We ran DFT-r2SCAN on C substituting for Si at the coincidence interface of tetragonal MoSi2(110) with N-terminated WC-type TaN(0001) (A = 0.71 nm² per solute, coincidence lattice of 4:9 surface meshes, azimuthal rotation 0.1°, TaN strained by 2.8% and 2.5%) (remark: this method missed its lab check; an idealized interface, with no sites tried inside the TaN; the fracture surfaces are metastable; the host has moments that may be an artifact) and found that its change in Griffith work of interfacial separation per solute atom (Rice-Wang, negative if embrittling), solute on the TaN fracture surface is 1.32 eV and its ΔW_sep/A, solute on the TaN fracture surface is 0.30 J/m^2. We ran DFT-PBEsol on interfacial Ti replacing Al in the CSL-matched NiAl(110)/AlN(000-1) interface with N-terminated wurtzite AlN (A = 0.93 nm² per solute, coincidence lattice of 8:11 surface meshes, azimuthal rotation 12.4°, AlN strained by 3.7% and -2.7%) (remark: the same calculation in r2SCAN missed its lab check; an idealized interface, with no sites tried inside the AlN; the conductor would break within itself first; includes a transfer of charge that parted faces wouldn't have) and found that its change in Griffith work of interfacial separation per solute atom (Rice-Wang, negative if embrittling), solute on the AlN fracture surface is -3.38 eV. When interstitial F at the IrAl(110)/O-terminated α-quartz SiO2(0001) interface (A = 1.27 nm² per solute, coincidence lattice of 10:6 surface meshes, azimuthal rotation 0°, SiO2 strained by 1.4% and -0.6%) is calculated with DFT-r2SCAN (remark: this method missed its lab check; an idealized interface, with no sites tried inside the SiO2; the partner has distorted; the host has moments that may be an artifact; the conductor would break within itself first; the fracture surfaces are metastable; the bare oxygen-rich face may have a lower form), the change in Griffith work of interfacial separation per solute atom (Rice-Wang, negative if embrittling), solute on the IrAl fracture surface is -1.58 eV and the ΔW_sep/A, solute on the IrAl fracture surface is -0.20 J/m^2. When Si at the Σ7 (321)[-111] symmetric tilt grain boundary in bcc W (A = 0.94 nm² per solute) is calculated with DFT-r2SCAN (remark: only its sign was checked against measurements), the ΔW_sep per solute atom (Rice-Wang), solute at the most stable site of either fracture surface, negative for embrittlement is -0.99 eV and the Δ(2γ_int), solute at its most stable site on either fracture surface is -0.17 J/m^2.